{"formula": "LaRhF6", "sg": "R-3, #148", "xc": "DFT (PBEsol)", "remark": "doubtful", "volume [Å³ per atom]": 16.1}